polar Pca2₁ phase of ZrO2 with 6.25 cat.% Ge, (001) film, εxx = εyy = -2%, single SQS cell (Zr30Ge2O64) | r2SCAN (remark: not checked against measurements) | lattice constant a: 5.212 Å | lattice constant b: 4.952 Å | lattice constant c: 5.144 Å
Al2 Au1 [Fm-3m], interstitial chlorine (Cl_i), other low-energy Cl position, neighbors Al ×2 and Au ×2, 1.67 Å to the nearest regular Al lattice site, off-site host Al | PBEsol on rescaled r2SCAN geometries (remark: not checked against measurements) | relative energy (above r2SCAN's most stable site, which has Cl next to 4 Al and 1 Au, host Au displaced off the lattice sites; without zero-point energy): 0.09 eV
Mo [Im-3m], Ga replacing Mo at the peak of the γ-surface path for a 1/2[1-11] displacement on (110) | r2SCAN (remark: not checked against measurements) | segregation energy (on the site nearest the fault plane, negative if bound): -0.596 eV | change in the fault energy per 1% of sites (estimated for a dilute random solution): -23.3 mJ/m²
the reaction Ti(N(CH3)2)3Cp(NH)* + H* → Ti(N(CH3)2)2Cp(NH)* + HN(CH3)2* on N/Ti-terminated TiN(100) | RPBE//rev-vdW-DF2 (remark: a lower path, on which other bonds change too, may exist) | activation barrier from the separately adsorbed reactants: 0.55 eV
wurtzite BeO, carbon on the beryllium site (C_Be), q = -4, C relaxed into a vacancy–C_i-like complex, phonon–electron scattering omitted, n_def = 1 × 10^20 cm^-3, directional avg. | r2SCAN + T-matrix and Boltzmann transport (remark: this method missed its lab check on dopants that give free carriers; the defect's scattering is probably a little low) | reduction of the lattice thermal conductivity at 300 K: 74 % | added thermal resistivity at 300 K: 8.0 m K/kW
the gas-phase ion-pair formation e⁻ + Ir(EtCp)(C2H4) → Ir(EtCp)⁻ + C2H4⁺ + e⁻ | PBE0-D3(BJ)//ωB97X-D3(BJ) (remark: not checked against measurements) | thermochemical threshold energy at 0 K: 12.24 eV
a-InGaZnO4 (cooling rate 3 K/ps), O atom (bonded to 1 In, 1 Ga and 1 Zn; 2.77 Å from the defect) at an O vacancy holding one H (charge +1; as H on metal; the missing O was bonded to 2 In and 1 Zn; nearest metals Zn at 1.8 Å, In at 2.1 Å, In at 2.1 Å, Ga at 3.3 Å and Zn at 3.5 Å) | LAK on r2SCAN geometries (remark: such values missed their lab check; a learned potential made the glass) | quadrupole coupling C_Q of ¹⁷O: 4.20 MHz
amorphous In-Ga-Zn oxide (In:Ga:Zn = 1:1:4), In atom (bonded to 5 O; 3.73 Å from the defect) at an O vacancy holding one H (charge -1; as H on metal; the missing O was bonded to 1 In, 1 Ga and 1 Zn; nearest metals Ga at 2.0 Å, In at 2.1 Å, Zn at 2.4 Å, In at 3.2 Å and Zn at 3.5 Å) | r2SCAN (remark: such values missed their lab check, which had only other elements; a learned potential made the glass; it may ionize in a larger cell; metals trap two of the electrons, and in HSE06 such forms are almost never as stable as charge +1; the sign means little, as η is near 1) | quadrupole coupling C_Q of ¹¹⁵In: 195 MHz | field-gradient asymmetry η: 0.94